Q: What does r2SCAN+rVV10//rev-vdW-DF2 give for *NH3 + *Cl → *NH2 + *HCl on the mixed Al/Ru-terminated RuAl(110) surface (remark: not checked against measurements; the slab's lower magnetic state isn't used)?
A: The reaction energy (each species adsorbed separately) is 1.49 eV.